the reaction Ni(CH2CHCH2)2* → Ni(CH2CHCH2)(CH2CCH2)* + H* on Si-terminated NiSi2(111) / rev-vdW-DF2 (remark: this method puts whole depositions too far uphill) / reaction energy (each species adsorbed separately) 0.21 eV
elementary step AlH2F* → AlH2* + F* at the Al/Co-terminated (110) surface of CoAl / RPBE//rev-vdW-DF2 (remark: this method puts whole depositions too far uphill) / reaction energy (each species adsorbed separately) 1.47 eV
W(110) (clean surface), reaction Hf(MeCp)2Me2 → Hf(MeCp)2Me* + Me* (Hf(MeCp)2Me2 = dimethylbis(methylcyclopentadienyl)hafnium), 1.13 nm² cell / RPBE//r2SCAN+rVV10 (remark: not checked against measurements) / reaction energy (from the separated reactants to the adsorbed products, with the surface annealed) -1.17 eV
the reaction cyclo[C(CH(CH3)2)CHCHC(CH3)(O)CHCH]* → cyclo[C(CH(CH3)2)CHCC(CH3)(O)CHCH]* + H* on Ru(10-15) / r2SCAN+rVV10//rev-vdW-DF2 (remark: not checked against measurements) / reaction energy (each species adsorbed separately) -0.26 eV
borophosphosilicate glass (BPSG) with 3 B and 2 P atoms per 14 Si atoms (Si28B6P4O75 cell), reaction Si-O + NH3 → Si-NH2 + H-O of one molecule with one Si-O bond, at one 1.63 Å bond picked for a low transition state, with the attacked Si bonded to 4 O, and the leaving O to 1 P and 1 Si at an angle of 151° to the bond / r2SCAN+rVV10 (remark: this method missed its lab check on reaction energies; the glass is a bond-switching model) / reaction energy (from the free gas and the empty glass, negative if favourable) -0.06 eV
reaction acac* → CH3C(O)CHC(CH2)O* + H* on Sc/Si-terminated ScSi(010) (axes c < a < b), acac: acetylacetonate / optB88-vdW//rev-vdW-DF2 (remark: not checked against measurements; the program warned about an electronic state) / reaction energy (each species adsorbed separately) -0.56 eV
the reaction BO* → B* + O* on Ir(111) / rev-vdW-DF2 (remark: not checked against measurements) / reaction energy (each species adsorbed separately) 1.05 eV
Mo(110) (clean surface), reaction MoOF4 → MoOF4* (between the inhibitors) at a full inhibitor layer of butanethiol (bound by BuSH → C4H9S* + ½ H2; 5.9 per nm²), less one molecule per cell,, 1.54 nm² cell / optB88-vdW//r2SCAN+rVV10 (remark: not checked against measurements; other bonds change too; the inhibitors move aside, over an unknown barrier) / reaction energy (from the separated reactants to the adsorbed products) -3.01 eV
amorphous Si3N4 surface with 4.3 NH2 nm⁻² and 4.3 NH nm⁻², reaction N-H* + MoCl5 → N-MoCl4* + HCl at a full inhibitor layer of pivalic acid (bound by tBuCOOH + NH2* → C5H9O2* + NH3; 3.4 per nm²), less one molecule per cell,, 1.16 nm² cell / r2SCAN+rVV10 (remark: not checked against measurements; its edge-sharing tetrahedra may be unusually reactive; one patch of a glass that a learned potential made; the slab has a lower form) / reaction energy (from the separated reactants to the separated products) 0.02 eV
reaction Mo(N(CH3)2)2* → Mo(N(CH3)2)* + N(CH3)2* on Si-terminated hexagonal MoSi2(10-11) / r2SCAN+rVV10//rev-vdW-DF2 (remark: this method puts whole depositions too far uphill) / reaction energy (each species adsorbed separately) -0.42 eV
hydroxylated monoclinic HfO2(-111) with 2.3×10¹⁴ cm⁻² terminal and 2.3×10¹⁴ cm⁻² bridging OH groups, reaction O-Hf(NEtMe)3* + O3 → O-Hf(NEtMe)2(NMeCHMe-OOOH)* (oxidant's insertion; following O-H* + Hf(NEtMe)4 → O-Hf(NEtMe)3* + HNEtMe; the grafted Hf is bonded to two O of the surface), 1.31 nm² cell / HSE06-D3(BJ)//r2SCAN+rVV10 (remark: not checked against measurements) / reaction energy (from the separated reactants to the product) -2.60 eV / reaction energy (from the separated reactants to the product, at the best site found) -2.92 eV
unpassivated (010)-oriented NiSi (Pnma axes, with b the smallest lattice constant), reaction HfCl4 → HfCl3* + Cl* at a full inhibitor layer of butanethiol (bound by BuSH → C4H9S* + H*; 4.4 per nm²), 1.13 nm² cell / rev-vdW-DF2//r2SCAN+rVV10 (remark: not checked against measurements; other bonds change too; the slab has a lower form) / reaction energy (from the separated reactants to the adsorbed products) 0.38 eV
splitting of Al(C2H5)Br* into AlBr* and C2H5* on Al-terminated γ-TiAl(110) / r2SCAN+rVV10//rev-vdW-DF2 (remark: this method puts whole depositions too far uphill; the slab's lower magnetic state isn't used) / reaction energy (each species adsorbed separately) 0.39 eV
the reaction RhO(acac)* → Rh(acac)* + O* on Rh(111), acac: acetylacetonate / RPBE//rev-vdW-DF2 (remark: this method puts whole depositions too far uphill) / reaction energy (each species adsorbed separately) 0.20 eV
reaction Ti(N(CH3)2)2Cl* + AlH(CH3)2Cl* → TiH(N(CH3)2)2Cl* + Al(CH3)2Cl* on Al-terminated Al3Ti(110) / r2SCAN+rVV10//rev-vdW-DF2 (remark: this method puts whole depositions too far uphill; an adsorbate has partly split) / reaction energy (each species adsorbed separately) 0.00 eV
splitting of Ti(NH3)I2* into TiI2* + NH3* on the mixed nitrogen/titanium-terminated TiN(100) surface / optB88-vdW//rev-vdW-DF2 (remark: this method puts whole depositions too far uphill) / reaction energy (each species adsorbed separately) 0.05 eV
elementary step CH3C(CH)CH2* → CH3C(CH)CH* + H* at the Al/Ni-terminated (110) surface of NiAl / rev-vdW-DF2 (remark: not checked against measurements) / reaction energy (each species adsorbed separately) 0.04 eV
amorphous Al2O3 with 7.2 OH/nm², reaction [C6H6N]* + AlMe2(OiPr) → Me* + [C6H6N]AlMe(OiPr) (AlMe2(OiPr) = isopropoxodimethylaluminium) at a full inhibitor layer of aniline (bound by aniline + OH* → C6H6N* + H2O; 4.5 per nm²), 1.11 nm² cell / r2SCAN+rVV10 (remark: not checked against measurements; one patch of a glass that a learned potential made; the slab has a lower form) / reaction energy (from the separated reactants to the adsorbed products) -0.23 eV / reaction energy (from the separated reactants to the separated products) 0.58 eV
reaction HCN* → CN* + H* on Si-terminated ZrSi2(021) (axes c < a < b) / optB88-vdW//rev-vdW-DF2 (remark: not checked against measurements) / reaction energy (each species adsorbed separately) -0.09 eV
amorphous TiO2 with 4.1 OH/nm², reaction Ru(tmm)(CO)3 → Ru(tmm)(CO)2* + CO (Ru(tmm)(CO)3 = tricarbonyl(trimethylenemethane)ruthenium) at a full inhibitor layer of ethanol (bound by EtOH + OH* → C2H5O* + H2O; 4.1 per nm²), less one molecule per cell,, 1.46 nm² cell / rev-vdW-DF2//r2SCAN+rVV10 (remark: not checked against measurements; one patch of a glass that a learned potential made) / reaction energy (from the separated reactants to the adsorbed products) 0.92 eV / reaction energy (from the separated reactants to the separated products) 1.15 eV
Cu(111) (clean surface), reaction HfCp(OMe)3 → Hf(C5H5)(OMe)2* + OMe* (HfCp(OMe)3 = (cyclopentadienyl)trimethoxohafnium), 0.88 nm² cell / rev-vdW-DF2//r2SCAN+rVV10 (remark: not checked against measurements) / reaction energy (from the separated reactants to the adsorbed products, with the surface annealed) -0.50 eV
Si0.5Ge0.5(100)-(2×1) slab with every dimer atom bonded to a single F, etch step (*Ge)(*GeF)(*Si)SiF + F(g) → (*Ge)(*Si)SiF2 + *GeF• (F• breaking the Si-Ge dimer bond, from the Si side), at a site where one Si atom starts bonded to F at 1.59, Si at 2.36, Ge at 2.39, Ge at 2.47 Å, 1.22 nm² cell / HSE06-D3(BJ)//r2SCAN+rVV10 (remark: not checked against measurements; one random arrangement of the alloy) / reaction energy (from the separated reactants to the product) -4.27 eV
fluorosilicate glass (SiOF) with 7% F (modelled as Si36F8O68), reaction Si-F + NH3 → Si-NH2 + HF of one molecule with one Si-F bond, at one 1.58 Å bond picked for a low transition state, with the attacked Si bonded to F at 1.58, O at 1.60, O at 1.61 and O at 1.62 Å, and the leaving F to Si at 1.58 Å, the 2nd of 2 such / r2SCAN+rVV10 (remark: this method missed its lab check on reaction energies; the glass is a bond-switching model) / reaction energy (from the free gas and the empty glass, with the by-product removed to the gas, negative if favourable) 0.74 eV
CHC(ads) → C2(ads) + H(ads) on Si-terminated TaSi2(10-12) / RPBE//rev-vdW-DF2 (remark: not checked against measurements) / reaction energy (each species adsorbed separately) 0.87 eV